compound  system  theory  remark  O 1s ΔBE due to the defect (initial state, single atom, r = 3.7 Å from the defect centre) [eV]  In 3d ΔBE due to the defect (initial state, single atom, r = 3.7 Å from the defect centre) [eV]  O 1s ΔBE due to the defect (initial state, single atom, r = 3.9 Å from the defect centre) [eV]  O 1s ΔBE due to the defect (initial state, single atom, r = 4.0 Å from the defect centre) [eV]  O 1s ΔBE due to the defect (initial state, single atom, r = 4.2 Å from the defect centre) [eV]
amorphous Al2O3 on amorphous InGaZn4O7  N on O's site with added H (charge +5; spin moment 1 μB; 6.7 Å into the amorphous InGaZn4O7 from the interface; nearest its centre are H at 1.0 Å, N at 1.0 Å and O at 1.6 Å) in a stack  PBEsol on HSE06 geometries  atoms' shifts narrowly missed their lab check; one small model of the interface; includes a wider rearrangement of the stack; an unsure alignment; atoms move off their sites  0.66  0.49  0.70  0.73  0.76